{"formula": "tetragonal Na-Ca-Y-Pb compound NaCa2YPb2", "sg": "P-4m2, No. 115", "xc": "r2SCAN", "E_f [eV per atom]": -0.53}
{"formula": "rhombohedral manganese palladium fluoride (MnPdF6)", "sg": "R-3, No. 148", "xc": "r2SCAN", "net spin moment [μ_B/atom]": 0.12}
{"formula": "triclinic NaLi5B2N4", "sg": "P-1, No. 2", "xc": "r2SCAN", "net spin moment [μ_B/atom]": 0.00}
{"formula": "orthorhombic scandium zinc silicide (ScZnSi)", "sg": "Pnma, No. 62", "xc": "r2SCAN", "cell volume per atom [Å³/atom]": 16.5}
{"formula": "CsNbCl3", "sg": "P63/mmc", "xc": "r2SCAN+rVV10", "net spin moment [μ_B/atom]": 0.00}
{"formula": "orthorhombic rubidium silver arsenide (Rb2AgAs)", "sg": "Cmcm, No. 63", "xc": "DD-RSH-CAM with spin-orbit coupling", "calculated band gap [eV]": 2.20}
{"formula": "hexagonal hafnium rhenium platinum silicide (Hf9Re3PtSi)", "sg": "P63/mmc, No. 194", "xc": "the learned potential PET-MAD, at its own relaxed structure and not DFT's", "V0 (MLIP-relaxed structure) [Å³/atom]": 19.28, "E_f (MLIP energies, MLIP-relaxed geometries) [eV per atom]": -0.518, "machine-learned force field energy above the hull of competing phases at MLFF-optimised geometries [meV atom⁻¹]": 46}
{"formula": "tetragonal rubidium strontium arsenide (RbSrAs)", "sg": "P4/nmm, No. 129", "xc": "r2SCAN", "volumetric mass density [g/cm^3]": 3.46, "energy relative to competing phases [meV atom⁻¹]": -50, "atomisation energy per atom [eV per atom]": 2.78}
{"formula": "cubic Sc-Cu-Hg compound Sc2CuHg", "sg": "Fm-3m, No. 225", "xc": "PBEsol", "volumetric mass density [g/cm^3]": 7.81, "N(EF) [per eV per atom]": 0.79}
{"formula": "orthorhombic Ir-Bi compound IrBi2", "sg": "Pnnm, No. 58", "xc": "PBEsol", "E_f [eV per atom]": 0.01}
{"formula": "trigonal lithium iron fluoride (LiFe2F6)", "sg": "P321, No. 150", "xc": "HSE06", "net spin moment [μ_B/atom]": 0.63}
{"formula": "tetragonal Li-Nb-Co-Al compound LiNbCoAl4", "sg": "P4/mmm, No. 123", "case": "no spin", "xc": "r2SCAN", "E_f [eV per atom]": -0.33}